Compound, Symmetry, Theory, Plasma frequency [eV], Rms Fermi velocity [×10⁵ m/s], Resistivity times mean free path [×10⁻¹⁶ Ω m²], Lowest plasma frequency [eV], Highest plasma frequency [eV], Resistivity times mean free path along best axis [×10⁻¹⁶ Ω m²]
Ag2Au8Sb, P4/mmm, DFT (r2SCAN), 6.34, 9.73, 12.7, 6.14, 6.71, 11.9
AlCrRhO6, P42nm, DFT (r2SCAN), 1.63, 1.93, 37.1, 1.40, 2.02, 24.6